Simulation summary

compound; system; method; remark; adsorption energy E_ads prior to reaction, with negative values for exothermic adsorption [eV]; E(product) − E(separated reactants) [eV]
Si(100)-(2×1), with one F on each dimer atom; "etch step F2(g) → F (on a further Si) + F (on its neighbour Si and the site's own Ge), with the surface's Si-Ge (the named bond) parted (the first reaction of F2 near the Ge-Si back bond of (*Si)2(*SiF)GeF; Ge in place of the reacting Si atom), 1.18 nm² cell"; rev-vdW-DF2//r2SCAN+rVV10; not checked against measurements; -0.13; -5.36